Simulation summary

Q: What does r²SCAN give for Co3InPbSn (P6/mmm)?
A: The density is 9.57 g/cm³, the energy above competing phases is 165 meV/atom, the cohesive energy is 3.61 eV/atom and the states at Fermi level is 0.31 per eV per atom.

Task: estimate the r2SCAN+rVV10 result for ZnCoO2 (#156).
Answer: density 5.58 g/cm³, energy above competing phases 81 meV/atom and cohesive energy 4.47 eV/atom

Q: What does r²SCAN give for HgGa2GeP4 (#121)?
A: The density is 5.24 g/cm³ and the cohesive energy is 3.20 eV/atom.

Task: estimate the r²SCAN result for LiCeOsSi2 (#129).
Answer: density 7.25 g/cm³, energy above competing phases 4 meV/atom, cohesive energy 5.25 eV/atom and states at Fermi level 0.36 per eV per atom

Task: estimate the r²SCAN result for HfFeB3 (#63).
Answer: density 9.49 g/cm³, energy above competing phases 103 meV/atom, cohesive energy 6.57 eV/atom and states at Fermi level 0.19 per eV per atom

Q: What does r²SCAN give for Ca3BeSiN4 (C2)?
A: The density is 3.26 g/cm³, the energy above competing phases is 58 meV/atom and the cohesive energy is 5.03 eV/atom.

Q: What does r2SCAN+U give for K3FeO4 (potassium ferrate(V)) (#19)?
A: The density is 2.92 g/cm³ and the energy above competing phases is 2 meV/atom.

Q: What does r²SCAN give for Sc2NiIr4PtB2 (#127) (spin polarisation off)?
A: The density is 14.20 g/cm³, the cohesive energy is 6.62 eV/atom and the states at Fermi level is 0.724 per eV per atom.